## SrPd2Si2 (I4/mmm, #139), at the r2SCAN equilibrium geometry
r2SCAN results
ballistic conductance per area (across the (001) plane): 0.623 ×10¹⁵ S/m²
ballistic conductance per area (across the (100) plane): 0.693 ×10¹⁵ S/m²
ballistic conductance per area (across the (110) plane): 0.669 ×10¹⁵ S/m²
ballistic conductance per area (across the (101) plane): 0.696 ×10¹⁵ S/m²
ballistic conductance per area (across the (111) plane): 0.684 ×10¹⁵ S/m²

## YAlSi (Cmcm), r2SCAN structure, axes a < c < b
PBEsol results
ballistic conductance per area (across the (001) plane): 0.374 ×10¹⁵ S/m²
ballistic conductance per area (across the (100) plane): 0.504 ×10¹⁵ S/m²
ballistic conductance per area (across the (010) plane): 0.269 ×10¹⁵ S/m²
ballistic conductance per area (across the (110) plane): 0.478 ×10¹⁵ S/m²
ballistic conductance per area (across the (101) plane): 0.452 ×10¹⁵ S/m²
ballistic conductance per area (across the (011) plane): 0.362 ×10¹⁵ S/m²

## Li7Sn2 (Cmmm, #65), DFT-r2SCAN optimised structure, c_0 < a_0 < b_0
r2SCAN results
ballistic conductance per area (across the (001) plane): 0.205 ×10¹⁵ S/m²
ballistic conductance per area (across the (100) plane): 0.139 ×10¹⁵ S/m²
ballistic conductance per area (across the (010) plane): 0.0712 ×10¹⁵ S/m²
ballistic conductance per area (across the (110) plane): 0.122 ×10¹⁵ S/m²
ballistic conductance per area (across the (101) plane): 0.201 ×10¹⁵ S/m²
ballistic conductance per area (across the (011) plane): 0.200 ×10¹⁵ S/m²

## La4Rh3 (I-43d, #220), at the r2SCAN equilibrium geometry
LAK results
ballistic conductance per area (across the (001) plane): 0.280 ×10¹⁵ S/m²
ballistic conductance per area (across the (110) plane): 0.283 ×10¹⁵ S/m²
ballistic conductance per area (across the (111) plane): 0.277 ×10¹⁵ S/m²

## Zr4CuP (P4/mcc, #124), at the r2SCAN equilibrium geometry
r²SCAN with spin–orbit coupling results
ballistic conductance per area (across the (001) plane): 0.501 ×10¹⁵ S/m²
ballistic conductance per area (across the (100) plane): 0.355 ×10¹⁵ S/m²
ballistic conductance per area (across the (110) plane): 0.366 ×10¹⁵ S/m²
ballistic conductance per area (across the (101) plane): 0.466 ×10¹⁵ S/m²
ballistic conductance per area (across the (111) plane): 0.450 ×10¹⁵ S/m²

## β-brass (CuZn), at the r2SCAN equilibrium geometry
LAK results
ballistic conductance per area (across the (001) plane): 1.03 ×10¹⁵ S/m²
ballistic conductance per area (across the (110) plane): 1.02 ×10¹⁵ S/m²
ballistic conductance per area (across the (111) plane): 1.08 ×10¹⁵ S/m²

## YGa6 (P4/nbm), r2SCAN structure
r2SCAN results
ballistic conductance per area (across the (001) plane): 0.198 ×10¹⁵ S/m²
ballistic conductance per area (across the (100) plane): 0.308 ×10¹⁵ S/m²
ballistic conductance per area (across the (110) plane): 0.353 ×10¹⁵ S/m²
ballistic conductance per area (across the (101) plane): 0.278 ×10¹⁵ S/m²
ballistic conductance per area (across the (111) plane): 0.318 ×10¹⁵ S/m²

## Lu5NiPb3 (P6_3/mcm, #193), at the r2SCAN equilibrium geometry
HSE06 results
ballistic conductance per area (across the (0001) plane): 0.397 ×10¹⁵ S/m²
ballistic conductance per area (across the (10-10) plane): 0.263 ×10¹⁵ S/m²
ballistic conductance per area (across the (11-20) plane): 0.263 ×10¹⁵ S/m²
ballistic conductance per area (across the (10-11) plane): 0.349 ×10¹⁵ S/m²

## In3S4 (Fd-3m), r2SCAN structure
HSE06 results
ballistic conductance per area (across the (001) plane): 0.292 ×10¹⁵ S/m²
ballistic conductance per area (across the (110) plane): 0.316 ×10¹⁵ S/m²
ballistic conductance per area (across the (111) plane): 0.326 ×10¹⁵ S/m²

## Hf5Rh2In4 (Pbam, #55), DFT-r2SCAN optimised structure, c_0 < a_0 < b_0
LAK results
ballistic conductance per area (across the (111) plane): 0.331 ×10¹⁵ S/m²

## Heusler LiAg2In (Fm-3m)
RPBE results
remark: not checked against measurements
ballistic conductance per area (across the (001) plane): 0.752 ×10¹⁵ S/m²
ballistic conductance per area (across the (110) plane): 0.726 ×10¹⁵ S/m²
ballistic conductance per area (across the (111) plane): 0.752 ×10¹⁵ S/m²
ballistic conductance per area (mean over all planes): 0.742 ×10¹⁵ S/m²

## Ti3AlC2 (P6_3/mmc, #194)
r2SCAN results
remark: not checked against measurements
ballistic conductance per area (across the (0001) plane): 0.169 ×10¹⁵ S/m²
ballistic conductance per area (across the (10-10) plane): 0.451 ×10¹⁵ S/m²
ballistic conductance per area (across the (11-20) plane): 0.437 ×10¹⁵ S/m²
ballistic conductance per area (across the (10-11) plane): 0.448 ×10¹⁵ S/m²
ballistic conductance per area (mean over all planes): 0.373 ×10¹⁵ S/m²

## CaZn2Si2 (I4/mmm), r2SCAN structure
HSE06 results
ballistic conductance per area (across the (001) plane): 0.229 ×10¹⁵ S/m²
ballistic conductance per area (across the (100) plane): 0.296 ×10¹⁵ S/m²
ballistic conductance per area (across the (110) plane): 0.290 ×10¹⁵ S/m²
ballistic conductance per area (across the (101) plane): 0.293 ×10¹⁵ S/m²
ballistic conductance per area (across the (111) plane): 0.289 ×10¹⁵ S/m²

## La2Al2I (P63/mmc), r2SCAN structure
PBEsol results
remark: without dispersion, so weakly bound layers or chains may lie too far apart
ballistic conductance per area (across the (0001) plane): 0.0954 ×10¹⁵ S/m²
ballistic conductance per area (across the (10-10) plane): 0.294 ×10¹⁵ S/m²
ballistic conductance per area (across the (11-20) plane): 0.300 ×10¹⁵ S/m²
ballistic conductance per area (across the (10-11) plane): 0.288 ×10¹⁵ S/m²

## orthorhombic Mo2C, r2SCAN-relaxed structure, a < c < b
LAK results
ballistic conductance per area (across the (111) plane): 0.723 ×10¹⁵ S/m²

## Heusler AgAuZn2, at the r2SCAN equilibrium geometry
LAK results
ballistic conductance per area (across the (001) plane): 0.876 ×10¹⁵ S/m²
ballistic conductance per area (across the (110) plane): 0.856 ×10¹⁵ S/m²
ballistic conductance per area (across the (111) plane): 0.887 ×10¹⁵ S/m²

## K3Hg11 (Immm, #71), r2SCAN-optimized geometry with lattice parameters a < b < c
LAK results
ballistic conductance per area (across the (001) plane): 0.233 ×10¹⁵ S/m²
ballistic conductance per area (across the (100) plane): 0.248 ×10¹⁵ S/m²
ballistic conductance per area (across the (010) plane): 0.228 ×10¹⁵ S/m²
ballistic conductance per area (across the (110) plane): 0.247 ×10¹⁵ S/m²
ballistic conductance per area (across the (101) plane): 0.256 ×10¹⁵ S/m²
ballistic conductance per area (across the (011) plane): 0.237 ×10¹⁵ S/m²

## Zr5AgIn3 (P6_3/mcm, #193), at the r2SCAN equilibrium geometry
PBEsol results
ballistic conductance per area (across the (0001) plane): 0.607 ×10¹⁵ S/m²
ballistic conductance per area (across the (10-10) plane): 0.285 ×10¹⁵ S/m²
ballistic conductance per area (across the (11-20) plane): 0.283 ×10¹⁵ S/m²
ballistic conductance per area (across the (10-11) plane): 0.525 ×10¹⁵ S/m²

## CaAuSn (Imm2, #44), r2SCAN-optimized geometry with lattice parameters a < b < c
LAK results
ballistic conductance per area (across the (111) plane): 0.280 ×10¹⁵ S/m²

## YMgAl (P-62m, #189), at the r2SCAN equilibrium geometry
HSE06 results
ballistic conductance per area (across the (0001) plane): 0.145 ×10¹⁵ S/m²
ballistic conductance per area (across the (10-10) plane): 0.0761 ×10¹⁵ S/m²
ballistic conductance per area (across the (11-20) plane): 0.0730 ×10¹⁵ S/m²
ballistic conductance per area (across the (10-11) plane): 0.128 ×10¹⁵ S/m²

## NiAs-type IrSb, at the r2SCAN equilibrium geometry
LAK results
remark: the lattice has imaginary phonons at 295 K in one or more functionals
ballistic conductance per area (across the (0001) plane): 0.782 ×10¹⁵ S/m²
ballistic conductance per area (across the (10-10) plane): 0.763 ×10¹⁵ S/m²
ballistic conductance per area (across the (11-20) plane): 0.738 ×10¹⁵ S/m²
ballistic conductance per area (across the (10-11) plane): 0.740 ×10¹⁵ S/m²

## Lu2AlSi2 (Immm, #71), r2SCAN-optimized geometry with lattice parameters a < b < c
PBEsol results
ballistic conductance per area (across the (111) plane): 0.527 ×10¹⁵ S/m²

## La3Cu4P4O2 (I4/mmm, #139), at the r2SCAN equilibrium geometry
PBEsol results
ballistic conductance per area (across the (001) plane): 0.0657 ×10¹⁵ S/m²
ballistic conductance per area (across the (100) plane): 0.297 ×10¹⁵ S/m²
ballistic conductance per area (across the (110) plane): 0.263 ×10¹⁵ S/m²
ballistic conductance per area (across the (101) plane): 0.295 ×10¹⁵ S/m²
ballistic conductance per area (across the (111) plane): 0.262 ×10¹⁵ S/m²

## PtSn4 (Ccce), r2SCAN structure, axes c < a < b
r²SCAN with spin–orbit coupling results
ballistic conductance per area (across the (111) plane): 0.266 ×10¹⁵ S/m²

## ZrPt (Cmcm, #63), r2SCAN-relaxed structure, a < c < b
PBEsol results
remark: the lattice has imaginary phonons at 295 K in one or more functionals
ballistic conductance per area (across the (111) plane): 0.471 ×10¹⁵ S/m²

## HfOsP (P-62m), r2SCAN structure
r²SCAN with spin–orbit coupling results
ballistic conductance per area (across the (0001) plane): 0.594 ×10¹⁵ S/m²
ballistic conductance per area (across the (10-10) plane): 0.249 ×10¹⁵ S/m²
ballistic conductance per area (across the (11-20) plane): 0.243 ×10¹⁵ S/m²
ballistic conductance per area (across the (10-11) plane): 0.517 ×10¹⁵ S/m²

## Na2Tl (C222_1, #20), r2SCAN-relaxed structure, a < c < b
r2SCAN results
remark: its Fermi surface is small, so slight doping could change this greatly
ballistic conductance per area (across the (111) plane): 0.0472 ×10¹⁵ S/m²

## CaHgPb (P6_3/mmc, #194), at the r2SCAN equilibrium geometry
HSE06 results
ballistic conductance per area (across the (0001) plane): 0.254 ×10¹⁵ S/m²
ballistic conductance per area (across the (10-10) plane): 0.341 ×10¹⁵ S/m²
ballistic conductance per area (across the (11-20) plane): 0.348 ×10¹⁵ S/m²
ballistic conductance per area (across the (10-11) plane): 0.357 ×10¹⁵ S/m²

## CaTl3 (Pm-3m, #221), at the r2SCAN equilibrium geometry
r²SCAN with spin–orbit coupling results
ballistic conductance per area (across the (001) plane): 0.453 ×10¹⁵ S/m²
ballistic conductance per area (across the (110) plane): 0.474 ×10¹⁵ S/m²
ballistic conductance per area (across the (111) plane): 0.474 ×10¹⁵ S/m²

## Na5Sn2 (R-3m, #166), at the r2SCAN equilibrium geometry
r2SCAN results
ballistic conductance per area (across the (0001) plane): 0.170 ×10¹⁵ S/m²
ballistic conductance per area (across the (10-10) plane): 0.231 ×10¹⁵ S/m²
ballistic conductance per area (across the (11-20) plane): 0.228 ×10¹⁵ S/m²
ballistic conductance per area (across the (10-11) plane): 0.231 ×10¹⁵ S/m²

## A15 Nb3Ga, at the r2SCAN equilibrium geometry
PBEsol results
remark: the lattice has imaginary phonons at 295 K in one or more functionals
ballistic conductance per area (across the (001) plane): 0.960 ×10¹⁵ S/m²
ballistic conductance per area (across the (110) plane): 1.02 ×10¹⁵ S/m²
ballistic conductance per area (across the (111) plane): 1.05 ×10¹⁵ S/m²

## Sr3Tl5 (Cmcm, #63), r2SCAN-relaxed structure, b < a < c
r2SCAN results
ballistic conductance per area (across the (001) plane): 0.271 ×10¹⁵ S/m²
ballistic conductance per area (across the (100) plane): 0.226 ×10¹⁵ S/m²
ballistic conductance per area (across the (010) plane): 0.221 ×10¹⁵ S/m²
ballistic conductance per area (across the (110) plane): 0.238 ×10¹⁵ S/m²
ballistic conductance per area (across the (101) plane): 0.250 ×10¹⁵ S/m²
ballistic conductance per area (across the (011) plane): 0.253 ×10¹⁵ S/m²